First-principles data

* Cu3FeRh4O9 in P-6m2, start: r²SCAN+U: DFT (r2SCAN+U) band gap of the r2SCAN+U starting point for G0W0 0.82 eV
* FeRuO4 in I41md, start: r²SCAN+U: DFT (r2SCAN+U) band gap of the r2SCAN+U starting point for G0W0 0.33 eV
* Mn4VO5 in I4/m, start: r²SCAN+U: DFT (r2SCAN+U) band gap of the r2SCAN+U starting point for G0W0 0.97 eV